First-principles data

Task: estimate the harmonic transition-state theory on r2SCAN+rVV10//rev-vdW-DF2 result for the surface reaction CH₃CHNHCH₃_ads → CH₃CNHCH₃_ads + H_ads on single-crystal Ru(101̄5) (remark: the same calculation in rev-vdW-DF2 missed its lab check on barriers).
Answer: lg(k_fwd/s⁻¹) at 200 °C 8.6, lg(k_fwd/s⁻¹) at 300 °C 9.5, lg(k_fwd/s⁻¹) at 400 °C 10.1 and base-10 logarithm of the per-site reverse rate constant in s⁻¹ at 300 °C and unit coverages 6.7

Task: estimate the harmonic transition-state theory on optB88-vdW//rev-vdW-DF2 result for MoI₂* → MoI* + I* on Mo(110) already carrying 6.2 × 10¹⁴ O adatoms/cm² (lateral cell area: 1.12 nm²) (remark: the same calculation in rev-vdW-DF2 missed its lab check on clean surfaces' barriers; the layer rearranges into a higher form than its reference, and a lower one may exist).
Answer: lg(k_fwd/s⁻¹) at 200 °C 8.3, lg(k_fwd/s⁻¹) at 300 °C 9.1, lg(k_fwd/s⁻¹) at 400 °C 9.6 and base-10 logarithm of the per-site reverse rate constant in s⁻¹ at 300 °C and unit coverages 12.0